Computed values

| Compound | Space group | Case | Theory | Remark | Result |
|---|---|---|---|---|---|
| rutile SnO2 | P4_2/mnm | Ni replacing Sn (Ni_Sn), spin magnetic moments of 0 and 1 μB in charge states 0 and -1, respectively, metastable in charge state -1 | DD-r²SCAN | a lower electronic state was found; such values missed their lab check | emission width at 0 K (electron capture at charge 0) 0.57 eV |
| a-InGaZnO (In:Ga:Zn = 1:1:4) | - | Zn atom (bonded to 4 O; 2.53 Å from the defect) at interstitial H (charge -1; as a hydroxyl; nearest metals Zn at 2.5 Å, Zn at 2.7 Å, Zn at 2.8 Å, Zn at 2.8 Å and Ga at 3.0 Å) | r2SCAN meta-GGA | such values missed their lab check; a learned potential made the glass; metals trap two of the electrons, and in HSE06 such forms are almost never as stable as charge +1 | quadrupole coupling C_Q of ⁶⁷Zn 47.8 MHz; field-gradient asymmetry η 0.19 |
| amorphous In-Zn oxide (In:Zn = 1:5) | - | O atom (bonded to 4 Zn; 2.72 Å from the defect) at an O vacancy holding two H (charge 0; as two H on metals; the missing O was bonded to 4 Zn; nearest metals Zn at 1.7 Å, Zn at 2.0 Å, Zn at 2.1 Å, Zn at 2.6 Å and In at 3.1 Å) | r2SCAN meta-GGA | not checked against measurements; a learned potential made the glass; with the core hole its sign may differ | initial-state O 1s binding-energy shift (relative to its element's mean in the defect-free film) -0.03 eV; initial-state O 1s binding-energy shift (relative to the same atom without the defect) -0.10 eV |
| amorphous indium zinc oxide with an atomic In:Zn ratio of 1:2 | - | O atom (bonded to 1 In and 3 Zn at 1.93 to 2.20 Å), defect-free, melt-quenched sample 7 | HSE06 on r²SCAN geometries | such values missed their lab check; a learned potential made the glass | quadrupole coupling C_Q of ¹⁷O 1.20 MHz |
| mono-F-terminated Ge(110), one F per top-layer Ge | - | etch step (*Ge)GeF3 + Br(g) → *Ge• + GeBrF3(g) (Br• breaking the last Ge-Ge back bond; once the site has reacted with 2 F2), 1.36 nm^2 surface supercell | r²SCAN+rVV10 | not checked against measurements; other bonds change too | desorption energy of the gaseous product 0.64 eV |
| interstitial H near the interface of amorphous HfO2 on amorphous Al2O3 | - | 2.7 Å into the amorphous HfO2 from interface 1, bonded to 1 O at charge +1, bonded to 2 Hf at charge -1, Fermi level at the VBM of amorphous HfO2, against H2 molecules | HSE06 hybrid DFT | one site in one model; the H stays a proton, with its electrons on the stack's own atoms; not checked against measurements | formation energy (charge 0) 1.84 eV |
| the aqueous equilibrium [Fe(CH3N5)2(OH)2(H2O)2]⁺ ⇌ [Fe(CH2N5)(CH3N5)(OH)2(H2O)2] + H⁺ | - | ligand, in any protonation state: 5-aminotetrazolate | ωB97M-V/C-PCM//B3LYP-D4 with no outer waters and a literature proton hydration energy | the same calculation in ωB97M-V/SMD missed its lab check | pKa at 25 °C 2.8 |
| MoH2Cl3 + H2 → MoH3Cl2 + HCl (gas-phase protonolysis) | - | - | ωB97M-V on a saddle from the learned potential OrbMol-v2 | not checked against measurements; DFT didn't confirm this saddle | transition-state electronic energy relative to the separated reactants (doublet path) 103.1 kJ/mol |
| SiCH2CHCH2(ads) on the mixed Ni–Si termination of NiSi(010) (unit cell edges b < a < c) | - | - | RPBE//rev-vdW-DF2 | the same calculation in rev-vdW-DF2 missed its lab check | formation energy (against CH4(g), SiH4(g) and H2(g)) 2.55 eV |
| clean (111) facet of bixbyite-structured Y2O3 | - | intact adsorbed HCOOH, θ = 0.52 nm⁻² | r²SCAN on r²SCAN+rVV10 geometries | at best metastable, as a reacted form is lower | shift of the vacuum level by the adsorbate (relative to the adsorbate-free surface) 0.18 eV |
| a-InGaZnO (In:Ga:Zn = 5:1:3) | - | metal with a share of the trapped electrons at an O vacancy holding one H (charge -1; with two electrons trapped on metals) | r²SCAN ΔSCF | not checked against measurements; a learned potential made the glass; without the cell's charged background, about 0.2 eV higher per unit of positive charge; most sites may ionize in a larger cell; most sites are probably less stable than at charge +1 | core-level Ga 2p binding-energy shift (relative to its element's mean in the defect-free film, mean over 4 sites where that is Ga) -0.39 eV; core-level Ga 2p binding-energy shift (relative to its element's mean in the defect-free film, lowest of 4 sites where that is Ga) -0.74 eV; core-level Ga 2p binding-energy shift (relative to its element's mean in the defect-free film, highest of 4 sites where that is Ga) -0.16 eV; core-level In 3d binding-energy shift (relative to its element's mean in the defect-free film, mean over 30 sites where that is In) -0.35 eV; core-level In 3d binding-energy shift (relative to its element's mean in the defect-free film, lowest of 30 sites where that is In) -0.66 eV; core-level In 3d binding-energy shift (relative to its element's mean in the defect-free film, highest of 30 sites where that is In) 0.02 eV |
| m-HfO2 | - | Ba-F pair (Ba_Hf–F_i), charge 0, spin 1/2, about C1 symmetry, nucleus: Hf with 7 O at 2.05 to 2.19 Å, 2.08 Å from the atom with the most spin | PBEsol on HSE06 geometries | a lower, rearranged state exists; the isotropic part lacks core polarization | isotropic ¹⁷⁷Hf hyperfine coupling a -18.8 MHz; axial ¹⁷⁷Hf hyperfine coupling b (A∥ = a + 2b) 0.31 MHz |